Computed values

F-43m ZnSe(110) on I-42d MgSiAs2(110), fit 2 was studied in r2SCAN+rVV10 with HSE06 band edges (remark: this method missed its lab check), where its VBM of the film relative to the substrate equals -0.50 eV and its CBM of the film relative to the substrate equals 0.09 eV.
CaSi on InP(001) was studied in r2SCAN with HSE06 band edges (remark: this method failed a lab check: a barrier's change between two contacts on one III–V crystal; this method failed a lab check: a barrier's change between two nitrides or other such compounds on Si or Ge), where its n-type barrier height equals 0.12 eV and its p-type barrier height equals 1.21 eV.
Within r2SCAN with HSE06 band edges, FeSn on SiGe(001) (remark: this method failed its lab check) is found to have an n-type barrier height of 0.68 eV and a p-type barrier height of 0.36 eV.
Within r2SCAN+rVV10, Co2Si (100) grown on KHgF3 (100) (remark: this method failed a lab check: work of separation) is found to have an interfacial work of separation of 2.83 J/m2.
ZnSnSb2 (110) covered by AgAlTe2 (110) was studied in r2SCAN+rVV10 (remark: not checked against measurements), where its VBM of the film relative to the substrate equals -0.78 eV and its CBM of the film relative to the substrate equals 0.74 eV.
Within r2SCAN+rVV10, TiSi2 (001) [Cmcm] grown on MgB4 (001) is found to have a shortest film–substrate distance of 2.01 angstrom and an interface dipole (ID) of 0.05 eV.
Ti2AlC on GaAs(110) was studied in r²SCAN, where its interfacial energy σ equals -0.22 J/m2.
Within r2SCAN with HSE06 band edges, ScH2 on Si(110) (remark: this method failed its lab check) is found to have an n-type barrier height of 0.45 eV and a p-type barrier height of 0.67 eV.
Within r2SCAN+rVV10 with HSE06 band edges, Pm-3m Ni3Si(111) on P-3m1 BaMg2Sb2(0001) (remark: this method failed a lab check: a barrier's change between two metals on one substrate) is found to have an n-type barrier height of -0.03 eV and a p-type barrier height of 1.19 eV.
Sm on InAs(110) was studied in r²SCAN, where its interfacial energy σ equals -2.43 J/m2.
Within r2SCAN+rVV10, MoB (001) grown on RuIn3 (001) (remark: this method failed a lab check: work of separation) is found to have an interfacial work of separation of 2.22 J/m2.
a film of ZrNi on c-BN (110) was studied in r²SCAN, where its interfacial energy σ equals 2.95 J/m2.
Within r2SCAN+rVV10, Fm-3m PbS(100) on I-42m Ag2BaGeS4(001) is found to have an interfacial work of separation of 0.39 J/m2, a shortest film–substrate distance of 2.81 angstrom and an interface dipole (ID) of -0.34 eV.
Within r2SCAN+rVV10, I4/mmm WSi2(001) on I-42m V3S(110) is found to have an interfacial work of separation of 3.86 J/m2, a shortest film–substrate distance of 2.39 angstrom and a contact potential difference Φ(film) − Φ(substrate) of 1.08 eV.
SrTiO3 (110) with a Co2FeSi (110) overlayer was studied in r2SCAN+rVV10 with HSE06 band edges (remark: this method failed a lab check: a barrier's change between two metals on one substrate), where its n-type barrier height equals 0.23 eV and its p-type barrier height equals 3.11 eV.
Within r2SCAN+rVV10 with HSE06 band edges, cubic LaAlO3 (100) covered by AlGaN2 (100) [wurtzite (11-20)] is found to have a VBM of the film relative to the substrate of 1.79 eV and a CBM of the film relative to the substrate of 1.31 eV.
LaPb3 (100) grown on InTaO4 (11-1) was studied in r2SCAN+rVV10 (remark: this method failed a lab check: work of separation), where its interfacial work of separation equals 1.78 J/m2.
a film of RhSi on InAs (110) was studied in r²SCAN, where its interfacial energy σ equals 1.21 J/m2.
TbZn (110) grown on SrY2O4 (001) was studied in r2SCAN+rVV10 (remark: this method failed a lab check: work of separation), where its interfacial work of separation equals 1.56 J/m2.
Within r2SCAN with HSE06 band edges, ZrGa2 on Si(110) (remark: this method failed its lab check) is found to have an n-type barrier height of 0.40 eV and a p-type barrier height of 0.71 eV.
CoF2 (110) covered by SiC (110) [F-43m] was studied in r2SCAN+rVV10 with HSE06 band edges, where its VBM of the film relative to the substrate equals 1.17 eV and its CBM of the film relative to the substrate equals -1.57 eV.
SiC (110) [F-43m] grown on Cu3TaTe4 (110) was studied in r2SCAN+rVV10, where its interfacial work of separation equals 0.84 J/m2, its shortest film–substrate distance equals 1.98 angstrom and its interface dipole (ID) equals 0.57 eV.
Within r²SCAN, a film of NbPd3 on GaAs (001) is found to have an interfacial energy σ of 0.57 J/m2.
Within r2SCAN+rVV10 with HSE06 band edges, BaSi2O5 (100) with a Ta2C (0001) overlayer (remark: this method failed a lab check: a barrier's change between two metals on one substrate) is found to have an n-type barrier height of 4.73 eV and a p-type barrier height of 1.95 eV.
ScCo on AlN(10-10) was studied in r²SCAN, where its interfacial energy σ equals 1.56 J/m2.
amorphous Sc2O3 on Ge was studied in r2SCAN with hybrid band edges (remark: a learned potential made the glass; this method failed its lab check), where its CBM of the insulator relative to the semiconductor equals 2.438 eV and its VBM of the semiconductor relative to the insulator equals 2.721 eV.
Within r2SCAN+rVV10, La2BiO2 (103) grown on BaAg2 (011) is found to have an interfacial work of separation of 0.92 J/m2, a shortest film–substrate distance of 2.56 angstrom and a contact potential difference Φ(film) − Φ(substrate) of 1.28 eV.
a film of OsB2 on Ge (111) was studied in r2SCAN with HSE06 band edges (remark: this method failed its lab check), where its n-type barrier height equals 0.52 eV and its p-type barrier height equals 0.13 eV.
Within HSE06+SOC, an AlAs0.25P0.3125Sb0.4375/InP heterostructure, pseudomorphic on InP(110) is found to have a CBM of the second layer relative to the first layer of -0.481 eV, a VBM of the first layer relative to the second layer of 0.380 eV, a theoretical bandgap of the first layer of 1.486 eV and a theoretical bandgap of the second layer of 1.384 eV.
SrCuAs (10-10) covered by LaCuOS (001) was studied in r2SCAN+rVV10 with HSE06 band edges, where its VBM of the film relative to the substrate equals -1.12 eV and its CBM of the film relative to the substrate equals 1.21 eV.
ZnSnAs2 (110) covered by ZnSnP2 (110) was studied in r2SCAN+rVV10 with dielectric-dependent hybrid r2SCAN band edges (remark: not checked against measurements), where its VBM of the film relative to the substrate equals -0.45 eV and its CBM of the film relative to the substrate equals 0.70 eV.
Within HSE, GaAs on Ge(110) with C incorporated on Ge sites at the interface (1.46 x 10^14 cm^-2) is found to have a dopant segregation energy (interface minus Ge bulk) of -0.21 eV and a change in ΔE_v and ΔE_c (GaAs − Ge) of 0.04 eV.